Hf(NO3)4 adsorbed on a full inhibitor layer of bis(dimethylamino)dimethylsilane (bound by SiMe2(NMe2)2 + H* → SiC4H12N* + C2H7N; 1.7 per nm²) on a-HfO2 (6.7 OH/nm²) (1.19 nm² cell) was studied in HSE06-D3(BJ)//r2SCAN+rVV10 (remark: not checked against measurements; one patch of a glass that a learned potential made), where its E_ads of the molecule (negative = bound) equals -0.66 eV.
Bis(ethylcyclopentadienyl)ruthenium adsorbed on a full inhibitor layer of ethanethiol (bound by EtSH → C2H5S* + ½ H2; 5.0 per nm²) on bare TiN(100) slab (1.78 nm² cell) was studied in r2SCAN+rVV10 (remark: not checked against measurements), where its E_ads of the molecule (negative = bound) equals -0.65 eV.